{"compound": "MgSc6In", "space_group": "P4/mmm, #123", "system": "tantalum atom occupying a scandium lattice site (next to 2 In, 2 Mg and 8 Sc), 1 in 24", "method": "HSEsol", "density of states within about 0.4 eV of the Fermi energy [states/eV per atom]": 0.973}
{"compound": "VMo3", "space_group": "Fm-3m", "system": "(110) surface, 4.4 Å film", "method": "HISS", "work function φ [eV]": 4.53}
{"compound": "Mg3HfIn4", "space_group": "C2/m, #12", "system": "lead atom occupying a magnesium lattice site (next to 4 Hf and 8 In), 1 in 12", "method": "MS0", "density of states within about 0.4 eV of the Fermi energy [states/eV per atom]": 0.455}
{"compound": "beta-ZnMoO4", "system": "manganese atom occupying a molybdenum lattice site, 1 in 4", "method": "r2SCAN+rVV10", "total spin moment per cell [μ_B]": 1, "largest local magnetic moment (spin contribution) [μ_B]": 1.144}
{"compound": "Zr3RuFe2", "space_group": "P4/mmm, #123", "system": "neutral missing zirconium atom (8-fold site), 24-atom cell", "method": "HISS", "density of states within about 0.4 eV of the Fermi energy [states/eV per atom]": 0.343, "spin polarization near the Fermi level [%]": 18.40, "total spin moment per cell [μ_B]": 13, "largest local magnetic moment (spin contribution) [μ_B]": 2.558}
{"compound": "CaAg2SiSe4", "space_group": "I222, #23", "method": "BLYP", "remark": "doubtful: it includes the strain energy of another functional's geometry", "ΔEf [eV per atom]": -0.71}
{"compound": "Ir4Cu", "space_group": "I4/m, #87", "method": "vdW-DF-cx", "density of states within about 0.4 eV of the Fermi energy [states/eV per atom]": 0.942}
{"compound": "diamond-cubic Ge", "system": "substitutional platinum, 1 in 32", "method": "rev-vdW-DF2", "theoretical energy of the lowest unoccupied state relative to the highest occupied state [eV]": 0.000}
{"compound": "Ta7Cr6", "system": "(10-11) surface slab, about 8 Å thick", "method": "DFT-HSE06", "work function φ [eV]": 4.05}
{"compound": "Cu8GaAl2(1 0 0) surface", "space_group": "P-1, #2", "system": "7.1 Å film", "method": "DFT-r2SCAN", "specific surface energy [J/m²]": 1.74}
{"compound": "Pd2AgCu5", "space_group": "I4/mmm", "system": "Au substituting for Cu (next to 2 Ag, 6 Cu and 4 Pd), 1 in 20", "method": "DFT-PBEsol", "ΔE_sub [eV]": 0.05}
{"compound": "SrPd4In", "space_group": "F-43m, #216", "system": "potassium atom occupying a strontium lattice site, 25% K", "method": "r2SCAN+D3(BJ)-ATM", "remark": "doubtful", "density of states within about 0.4 eV of the Fermi energy [states/eV per atom]": 0.436}
{"compound": "ZrSeTe", "space_group": "Cm, #8", "system": "chlorine atom occupying a tellurium lattice site (site 1 of 4), 1 in 12", "method": "HSE06+D3(BJ)", "ΔE_sub [eV]": -1.17}
{"compound": "SnCd3SSe3", "space_group": "Fmm2, #42", "method": "DFT-PBEsol", "density of states within about 0.4 eV of the Fermi energy [states/eV per atom]": 0.164}
{"compound": "TiPdNiGa(1 1 0) surface", "space_group": "F-43m, #216", "system": "4.2 Å film", "method": "MVS", "theoretical VBM–CBM gap [eV]": 0.00}
{"compound": "Ca2Pt2Pd2P3", "space_group": "I-4m2", "system": "(100) surface, 8.2 Å film", "method": "vdW-DF3-opt2", "remark": "doubtful: it includes the strain energy of another functional's geometry", "specific surface energy [J/m²]": 1.44}
{"compound": "Fe5Co3Pt8", "space_group": "Pm, #6", "system": "neutral cobalt on the iron site (site 4 of 5), 32-atom cell", "method": "DFT (LDA)", "density of states within about 0.4 eV of the Fermi energy [states/eV per atom]": 0.999, "spin polarization near the Fermi level [%]": -43.42, "total spin moment per cell [μ_B]": 44.12, "largest local magnetic moment (spin contribution) [μ_B]": 2.971}
{"compound": "CaRhSb2(11-20) surface", "space_group": "R3m, #160", "system": "6.4 Å film", "method": "DFT-r2SCAN", "specific surface energy [J/m²]": 0.78}
{"compound": "Cd2OS(1 1 0) surface", "space_group": "Cmc21, #36", "system": "10.5 Å film", "method": "DFT-HSE06", "remark": "doubtful: the cells may differ in a second way, such as a distortion that only some of them made, so their differences needn't come from the stated change", "VBM depth below vacuum [eV]": 6.26}
{"compound": "MgPtAl5", "space_group": "P4/mmm, #123", "system": "zinc atom occupying an aluminum lattice site (11-fold site), 1 in 20", "method": "r2SCAN+SOC", "remark": "doubtful", "ΔE_sub [eV]": 0.19}
{"compound": "Cr", "space_group": "Pm-3n", "system": "(111) surface, 6.8 Å film", "method": "PBEsol+DMFT", "maximum dynamically screened moment of a d shell in the paramagnetic state [μ_B]": 1.180, "largest instantaneous d-shell magnetic moment [μ_B]": 2.465, "mass enhancement factor": 1.753}
{"compound": "MoPd3Se8", "space_group": "R-3, #148", "method": "DFT-HSE06", "theoretical VBM–CBM gap [eV]": 0.00}
{"compound": "Ta2Rh2In", "system": "(001) film, about 8 Å thick (on the ordered crystal's own axes), with Nb for the outermost Ta", "method": "DFT-PBEsol", "work function φ [eV]": 4.34}
{"compound": "BaTiO3", "space_group": "C2/m", "system": "(001) surface, 12.1 Å film", "method": "rigid-ion Morse (force field)", "specific surface energy [J/m²]": 0.82}